First-principles data

Crystal; Symmetry; Case; Method; Remark; Result
LiAuH2; R-3m; -; r2SCAN+D3(BJ)-ATM; -; energy of formation -0.30 eV/atom
TaMoS3Se; Pmc21; two-dimensional structure, 1-layer; rVV10; doubtful; work function 6.04 eV
BaCa2Zn2Ga2; R-3m; -; PET-MAD-S 1.6 (machine-learned potential); without LO-TO splitting; top optical phonon 200 cm-1
RuIrCo3; -; (010) slab, about 7 Å thick, orientation given in the ordered crystal's axes, with nickel in place of the outermost cobalt; HSE06; -; "density of states within about 0.2 eV of the Fermi level 0.357 states/eV per atom; spin polarisation near the Fermi level -23.90 %; largest spin moment on one atom 2.170 μB"
ZrV7C4S4; Cmc21; dopants on mutually distant sites; MACE-MPA-0 (machine-learned potential); -; interaction energy of the pair (negative for attraction) -0.145 eV
Fr6H2BrF3; Cm; -; r²SCAN; doubtful; hole mass (harmonic mean over directions) 8.838 m_e
Ta3Al2C; P4132; Sc substitutional on Ta, sublattice concentration 1/12; r²SCAN; -; substitution energy 0.10 eV
Ca4Ag2InGa; R-3m; -; r2SCAN+SOC; -; density of states within about 0.4 eV of the Fermi level 0.590 states/eV per atom
RhGaO4; I41md; -; SevenNet-l3i5 (machine-learned potential); -; bulk modulus 194 GPa
Pt2B; Fddd; (010)-oriented surface, 6.4 Å thick film; PBEsol; doubtful; density of states within about 0.2 eV of the Fermi level 0.423 states/eV per atom
Pd5HgP; P4/mmm; Au substitutional on Hg, sublattice concentration 1/4; MS2; -; density of states within about 0.4 eV of the Fermi level 0.482 states/eV per atom
V3Te; Pm-3n; Se substitutional on Te, sublattice concentration 1/8; PBEsol; -; density of states within about 0.4 eV of the Fermi level 0.640 states/eV per atom
BaSbAs; P3m1; Ni substitutional on As, sublattice concentration 1/9; HSE06; -; density of states within about 0.4 eV of the Fermi level 0.311 states/eV per atom
SrCuCrAs2; I-4m2; Zr substitutional on Sr, sublattice concentration 1/5; PBEsol; -; "density of states within about 0.4 eV of the Fermi level 0.579 states/eV per atom; spin polarisation near the Fermi level 37.98 %; net spin moment of the cell 13.38 μB; largest spin moment on one atom 3.011 μB"
Mg2MnI6; P-31m; -; LDA; -; largest spin moment on one atom 4.206 μB
Mg3Y3IrZn2; P-62m; (10-10)-oriented surface, 18.5 Å thick film; HSE06; doubtful: it includes the strain energy of another functional's geometry; surface energy 1.10 J/m2
Cs2Cd2AsBi; P4mm; -; vdW-DF2; -; density of states within about 0.4 eV of the Fermi level 0.127 states/eV per atom
PdAg5; Cmmm; Au substituting for Pd, 1 in 6; HSE06; doubtful; density of states within about 0.4 eV of the Fermi level 0.236 states/eV per atom
MgAgBi; P4/nmm; -; HSE06; -; density of states within about 0.4 eV of the Fermi level 0.150 states/eV per atom
RbTl3I4; Cmmm; neutral H interstitial, 32-atom cell; LDA; -; "net spin moment of the cell 1 μB; largest spin moment on one atom 0.379 μB"
tetracalcium trialuminate; I-43m; Mo substitutional on Ca, sublattice concentration 1/8; TASK; -; "net spin moment of the cell 2 μB; largest spin moment on one atom 1.472 μB"
Fe9PtNi2; P4/mmm; neutral vacancy on the Fe sublattice (next to 4 Fe and 4 Ni), 24-site supercell; PBEsol; -; "density of states within about 0.4 eV of the Fermi level 1.015 states/eV per atom; spin polarisation near the Fermi level -39.62 %; net spin moment of the cell 47.86 μB; largest spin moment on one atom 2.729 μB"
Y8GaSe4S3; R-3m; Br substitutional on Se (site 2 of 2), sublattice concentration 1/8; r²SCAN; -; density of states within about 0.4 eV of the Fermi level 0.350 states/eV per atom
AlNbC2; R-3m; (11-20)-oriented surface, 7.8 Å thick film; WC; doubtful: it includes the strain energy of another functional's geometry; surface energy 3.04 J/m2